Calculated properties

At the SCAN level, neutral manganese on the nitrogen site in monoclinic Mn<sub>6</sub>N in C2/m (28-atom host supercell, Mn-rich regime) (remark: doubtful: it includes the strain energy of another functional's geometry) shows a formation energy of 4.98 eV. According to MACE-MPA-0 (machine-learned potential), the (100) surface of VCr8 in I4/mmm (8.5 Å film) has a specific surface energy of 3.61 J m-2. According to HSE06, a neutral nickel vacancy defect in hexagonal Sr<sub>2</sub>NiCuSb<sub>2</sub> in P-6m2 (pure-element reservoirs, 24-atom supercell) (remark: doubtful: it includes the strain energy of another functional's geometry) has a formation energy of 0.23 eV. At the LDA+U level, rhombohedral Ce<sub>2</sub>SeF<sub>4</sub> in R-3m shows a theoretical HOMO-LUMO gap of 3.194 eV. According to GGA-PBEsol, a tantalum atom occupying a ruthenium lattice site in hexagonal Ru<sub>2</sub>B<sub>3</sub> in P6<sub>3</sub>/mmc (sublattice concentration 1/16) has a D(E) averaged from about 0.4 eV below to about 0.4 eV above E<sub>F</sub> of 0.236 states/eV per atom. According to HSE06, monoclinic vanadium trioxide (V<sub>2</sub>O<sub>3</sub>) in C2/m (remark: doubtful: it includes the strain energy of another functional's geometry) has an E<sub>f</sub> of -2.30 eV/atom. Experiment gives V2O3 (R-3c) a formation enthalpy of -1230 kJ/mol (298 K). At the HSE06 level, a magnesium atom occupying a titanium lattice site (13-fold site) in tetragonal ZrTi<sub>3</sub>Ru<sub>2</sub> in P4/mmm (sublattice concentration 1/12) shows a D(E) averaged from about 0.4 eV below to about 0.4 eV above E<sub>F</sub> of 0.518 states/eV per atom. According to r²SCAN, a neutral silicon vacancy defect (site 5 of 8) in monoclinic SnGe<sub>5</sub>Si<sub>8</sub> in Cm (pure-element reservoirs, 28-atom supercell) has a formation energy of 1.96 eV. According to optB88-vdW, C15 NbCr<sub>2</sub> has a D(E) averaged from about 0.4 eV below to about 0.4 eV above E<sub>F</sub> of 1.178 states/eV per atom. At the HISS level, the (111) surface of Rb2RuI6 in Fm-3m (6.4 Å film) shows a valence band maximum below the vacuum level of 6.44 eV. At the LDA level, tetragonal TiMoVO<sub>6</sub> in P4<sub>2</sub>nm shows a D(E) averaged from about 0.4 eV below to about 0.4 eV above E<sub>F</sub> of 0.429 states/eV per atom. According to GGA-PBEsol, the (100) face of monoclinic Pt<sub>2</sub>Ni<sub>8</sub>Ga in C2/m (12.3 Å thick) has a D(E) averaged from about 0.2 eV below to about 0.2 eV above E<sub>F</sub> of 1.407 states/eV per atom, a spin polarization near E<sub>F</sub> of -48.93 % and a maximum site-projected spin moment of 0.557 Bohr magnetons. According to GGA-PBEsol, L12 Pt<sub>3</sub>Sn has a D(E) averaged from about 0.4 eV below to about 0.4 eV above E<sub>F</sub> of 0.341 states/eV per atom. At the HSE06 level, the (110) face of cubic ScZrRh<sub>2</sub> in Fm-3m (6.8 Å thick) shows a theoretical band gap of 0.00 eV. At the r²SCAN level, monoclinic Mg<sub>2</sub>GeSiO<sub>6</sub> in Cc shows a reciprocal of the direction-averaged inverse hole effective mass of 2.362 m_e. According to r²SCAN, orthorhombic Be<sub>4</sub>ZnCd<sub>3</sub>S<sub>2</sub>Te<sub>6</sub> in Fmm2 has a reciprocal of the direction-averaged inverse hole effective mass of 0.320 m_e and a ΔH<sub>mix</sub> relative to Be<sub>2</sub>Cd<sub>2</sub>STe<sub>3</sub> (Pmm2) and Be<sub>2</sub>Zn<sub>2</sub>STe<sub>3</sub> (Pmm2) of 2.845 meV/atom. According to GGA-PBEsol, a (11-20)-cut slab of RuCu (~8 Å thick, outermost Ru replaced by Co) has a work function of 4.53 eV. At the HSEsol level, the (110) surface of Pt5Cu in C2/m (8.0 Å film) shows a theoretical band gap of 0.00 eV. According to revTPSS, a neutral niobium vacancy defect in tetragonal Ti<sub>2</sub>NbSi<sub>2</sub> in P4/mbm (30-atom simulation cell) has a D(E) averaged from about 0.4 eV below to about 0.4 eV above E<sub>F</sub> of 0.603 states/eV per atom. At the GGA-PBEsol level, the (010) surface of HgZnS2 in Pmc21 (20.7 Å film) shows a specific surface energy of 0.26 J m-2. According to SG4, the (10-10) surface of PdNiSn in P-62m (6.1 Å film) has a D(E) averaged from about 0.2 eV below to about 0.2 eV above E<sub>F</sub> of 0.446 states/eV per atom. At the WC level, a sodium atom occupying a calcium lattice site in monoclinic CaCuF<sub>5</sub> in C2/c (sublattice concentration 1/4) (remark: not the ground state; doubtful: the moment doesn't fit the electron count, so bands are partly filled on this k-mesh) shows a net magnetic moment of the simulation cell (spin only) of 3.263 Bohr magnetons and a maximum site-projected spin moment of 0.469 Bohr magnetons. At the r2SCAN+SOC level, B1 cadmium(II) oxide (remark: doubtful: so small a gap may close between the k-points) shows a theoretical band gap of 0.04 eV. In the lab, it shows an optical gap of 2.1 eV (mostly optical gaps, may exceed electronic gap). According to GGA-PBEsol, the (010) face of orthorhombic W<sub>3</sub>Ag in Immm (8.8 Å thick) has a specific surface energy of 2.72 J m-2.